Simulation summary

Task: estimate the GGA-PBEsol result for KZrNO5 (C2/c, #15) (remark: doubtful).
Answer: direction-averaged hole mass mh (harmonic mean) 2.134 m0

Task: estimate the r²SCAN result for Cd2Zn3S2Se3 (Imm2, #44) (+0.5% biaxial strain parallel to (001)) (remark: without LO-TO splitting).
Answer: maximum zone-center phonon frequency (no LO-TO splitting) 298 cm⁻¹